Computed values

* E-phase Al18Cr2Mg3: r2SCAN relative change in magnetic moment per unit volumetric strain, (dM/M)/(dV/V) 3.97, inverse volume compressibility 87.5 GPa
* orthorhombic Ir2Fe (No. 63): r2SCAN relative change in magnetic moment per unit volumetric strain, (dM/M)/(dV/V) 1.01, inverse volume compressibility 280 GPa
* triclinic Cr5NiS8 (No. 2): r2SCAN relative change in magnetic moment per unit volumetric strain, (dM/M)/(dV/V) 0.48, inverse volume compressibility 83.2 GPa
* TaWCo6 (P-6m2): r2SCAN relative change in magnetic moment per unit volumetric strain, (dM/M)/(dV/V) 2.99, inverse volume compressibility 229 GPa
* MnPdS2 (R-3m): r2SCAN relative change in magnetic moment per unit volumetric strain, (dM/M)/(dV/V) 1.42, inverse volume compressibility 57.4 GPa
* tetragonal Fe2TbGe2 (No. 139): r2SCAN (remark: 4f moments left out) relative change in magnetic moment per unit volumetric strain, (dM/M)/(dV/V) 0.63, inverse volume compressibility 114 GPa
* tetragonal Fe3Ba4O10 (No. 139): r2SCAN+U relative change in magnetic moment per unit volumetric strain, (dM/M)/(dV/V) 0.21, inverse volume compressibility 121 GPa
* YSc5Mg4 (P4/mmm): r2SCAN relative change in magnetic moment per unit volumetric strain, (dM/M)/(dV/V) 0.65, inverse volume compressibility 50.1 GPa
* Y8PtAs3Te4 (R-3m): r2SCAN+rVV10 relative change in magnetic moment per unit volumetric strain, (dM/M)/(dV/V) 2.00, inverse volume compressibility 70.9 GPa
* tetragonal Os2EuP2 (No. 139): r2SCAN relative change in magnetic moment per unit volumetric strain, (dM/M)/(dV/V) 0.01, inverse volume compressibility 67.4 GPa
* trigonal GaMnTiC (No. 164): r2SCAN relative change in magnetic moment per unit volumetric strain, (dM/M)/(dV/V) 0.91, inverse volume compressibility 150 GPa
* BaTi2F11 (Ima2): r2SCAN relative change in magnetic moment per unit volumetric strain, (dM/M)/(dV/V) 0.05, inverse volume compressibility 32.5 GPa
* tetragonal Zn2Pt9Mn (No. 123): r2SCAN relative change in magnetic moment per unit volumetric strain, (dM/M)/(dV/V) 0.48, inverse volume compressibility 232 GPa
* Fe4AlGe (C2/m): r2SCAN relative change in magnetic moment per unit volumetric strain, (dM/M)/(dV/V) 0.68, inverse volume compressibility 151 GPa
* hexagonal Fe6Ge2P (No. 189): r2SCAN relative change in magnetic moment per unit volumetric strain, (dM/M)/(dV/V) 0.99, inverse volume compressibility 162 GPa
* orthorhombic Al2MnGe (No. 63): r2SCAN relative change in magnetic moment per unit volumetric strain, (dM/M)/(dV/V) 3.02, inverse volume compressibility 98.9 GPa